{"formula": "NaLaZr2O6", "sg": "Pmm2", "xc": "HSE06@PBE", "computed electronic band gap [eV]": 5.4}
{"formula": "cubic AlAs", "case": "+2.25% shear strain between [110] and [001]", "xc": "DFT (PBEsol)", "lowest Γ-point phonon frequency excluding acoustic modes (imaginary reported as negative) [1/cm]": 351.0, "mean electronic dielectric constant ε∞": 9.585, "expt.": "unstrained AlAs (sphalerite, F-43m): electronic permittivity 8.16 (extrapolated to high frequency)"}
{"formula": "ordered Sn1.5Ge0.5SiN4", "sg": "Pm", "case": "+1.6% biaxial strain in the (010) plane", "xc": "DFT (PBE)", "strain energy [meV atom⁻¹]": 6.988, "average of the two in-plane principal stresses (tension taken as positive) [GPa]": 5.086}
{"formula": "ordered In0.5Ga0.5P0.25As0.5Sb0.25", "sg": "Pmm2", "case": "-0.8% uniaxial strain along [001]", "xc": "PET-OMat-S (machine-learned potential)", "strain energy [meV atom⁻¹]": 0.289, "uniaxial stress σ (positive in tension) [GPa]": -0.409}